Computed values

Task: estimate the r²SCAN ΔSCF result for Zr on Hf's site next to a vacancy of O in monoclinic HfO2 in P21/c (charge -2, on the O site with 4 Hf at 2.14 to 2.25 Å, atom: Hf with 6 O at 2.11 to 2.24 Å, 2.0 Å from the defect) (remark: such values missed their lab check, which had only other elements; the ground state's spin is unsure; the frozen core may make Hf's shifts 10 to 20% too large; less sure, as charge may have moved towards the hole).
Answer: Hf 4f core-level binding energy shift from the defect-free crystal -2.02 eV and final-state relaxation contribution to the Hf 4f BE shift from the perfect-lattice value -1.02 eV

Q: What does r²SCAN ΔSCF on HSE06 geometries give for a Hf atom (bonded to 5 O at 2.07 to 2.31 Å and 1 Hf at 3.16 Å; 1.8 Å from the defect's centre; 1.6 Å into the monoclinic HfO2 from the interface) at an O vacancy (charge -1; spin moment 1 μB; 0.8 Å into the monoclinic HfO2 from the interface) in a stack of interface model of monoclinic HfO2(001) on a-SiO2 (remark: atoms' shifts narrowly missed their lab check; one small model of the interface; the mean of any spin-split line; the frozen core made Hf's shifts 21% too large in test molecules)?
A: The Hf 4f XPS peak shift on the binding-energy scale, measured from the mean position inside the defect-free monoclinic-phase HfO2 is -1.82 eV.

Task: estimate the HSE06 ΔSCF result for a Hf atom (bonded to 7 O at 1.99 to 2.61 Å and 1 F at 2.17 Å; bonded to the added F; 0.7 Å into the orthorhombic Hf0.5Zr0.5O2 from the interface) at an O vacancy with added F (charge +1; 0.7 Å into the orthorhombic Hf0.5Zr0.5O2 from the interface) in a stack of orthorhombic Hf0.5Zr0.5O2(100) on amorphous SiO2 (remark: atoms' shifts narrowly missed their lab check; one small model of the interface; the alloy is an ordered stand-in; the frozen core made Hf's shifts 21% too large in test molecules).
Answer: Hf 4f core-level binding-energy shift relative to the mean line inside the defect-free orthorhombic Hf0.5Zr0.5O2 1.05 eV